[r²SCAN] Fe₆NiGaN₂ [Fm3̄m, cubic]: color coordinate L* = 73, a* (CIELAB colour) = 0.00, yellowness (b*) = -1, CIELAB chroma C* = 1
[r²SCAN] Hf₆In₅Sb [Cmmm, orthorhombic]: color coordinate L* = 77, a* (CIELAB colour) = 0.00, yellowness (b*) = 3, CIELAB chroma C* = 3
[r²SCAN] CaMgIr2Ga2 [P-3m1]: color coordinate L* = 80, a* (CIELAB colour) = 1, yellowness (b*) = 4, CIELAB chroma C* = 4
[r²SCAN] CaIr₂Ga₉ [P6/mmm, hexagonal]: color coordinate L* = 82, a* (CIELAB colour) = -1, yellowness (b*) = 0.00, CIELAB chroma C* = 1
[r²SCAN] TaV5W6 [Immm]: color coordinate L* = 79, a* (CIELAB colour) = 0.00, yellowness (b*) = 1, CIELAB chroma C* = 1
[r²SCAN] YbPd₂SiP [I4mm, tetragonal]: color coordinate L* = 73, a* (CIELAB colour) = 2, yellowness (b*) = 8, CIELAB chroma C* = 8
[r²SCAN+rVV10] Mg₂InBi₂ [P2₁/m, monoclinic]: color coordinate L* = 80, a* (CIELAB colour) = 0.00, yellowness (b*) = -3, CIELAB chroma C* = 3
[r²SCAN] SrPd₂Ge [Pmmn, orthorhombic]: color coordinate L* = 80, a* (CIELAB colour) = -3, yellowness (b*) = 13, CIELAB chroma C* = 13
[r²SCAN] Sc₆P₅S [C2/m, monoclinic]: color coordinate L* = 69, a* (CIELAB colour) = -2, yellowness (b*) = 1, CIELAB chroma C* = 3
[r²SCAN] La₂ScPt₄Ge₃ [P4̄m2, tetragonal]: color coordinate L* = 70, a* (CIELAB colour) = 3, yellowness (b*) = -3, CIELAB chroma C* = 4
[r²SCAN] Sr₂PdZn₂ [Amm2, orthorhombic]: color coordinate L* = 83, a* (CIELAB colour) = -3, yellowness (b*) = 13, CIELAB chroma C* = 13
[r²SCAN] La₅PdGa₄ [P4/mmm, tetragonal]: color coordinate L* = 82, a* (CIELAB colour) = -1, yellowness (b*) = -1, CIELAB chroma C* = 2
[r²SCAN] Ba2Pd6GaBi [C2/m]: color coordinate L* = 78, a* (CIELAB colour) = -1, yellowness (b*) = -1, CIELAB chroma C* = 1
[r²SCAN] Sc₃Al₅ [Cmcm, orthorhombic]: color coordinate L* = 78, a* (CIELAB colour) = -1, yellowness (b*) = 4, CIELAB chroma C* = 4
[r²SCAN] TiNb₂Au [P4mm, tetragonal]: color coordinate L* = 81, a* (CIELAB colour) = 0.00, yellowness (b*) = 6, CIELAB chroma C* = 6
[r²SCAN] Zr4VNi4P4 [I4/m]: color coordinate L* = 72, a* (CIELAB colour) = 2, yellowness (b*) = -1, CIELAB chroma C* = 2
[r²SCAN] Mg₃Pt₂Hg [P4/mmm, tetragonal]: color coordinate L* = 89, a* (CIELAB colour) = 1, yellowness (b*) = 5, CIELAB chroma C* = 5
[r²SCAN] MgRhIn₄ [I4/mcm, tetragonal]: color coordinate L* = 80, a* (CIELAB colour) = -1, yellowness (b*) = 0.00, CIELAB chroma C* = 1
[r²SCAN+rVV10] Y6SnSb5 [C2/m]: color coordinate L* = 65, a* (CIELAB colour) = 1, yellowness (b*) = -3, CIELAB chroma C* = 4
[r²SCAN] DyMnGe [Pnma, orthorhombic]: color coordinate L* = 73, a* (CIELAB colour) = -2, yellowness (b*) = -3, CIELAB chroma C* = 3
[r²SCAN] La₂PtAu [Pmc2₁, orthorhombic]: color coordinate L* = 72, a* (CIELAB colour) = 5, yellowness (b*) = 4, CIELAB chroma C* = 6
[r²SCAN+rVV10] NiZr2Te4 [Cm]: color coordinate L* = 70, a* (CIELAB colour) = -1, yellowness (b*) = -1, CIELAB chroma C* = 1
[r²SCAN] Zr8Pd3Ag [P4/mmm]: color coordinate L* = 82, a* (CIELAB colour) = 2, yellowness (b*) = 0.00, CIELAB chroma C* = 2
[r²SCAN] TmRh₃B [Pm3̄m, cubic]: color coordinate L* = 79, a* (CIELAB colour) = 3, yellowness (b*) = -7, CIELAB chroma C* = 8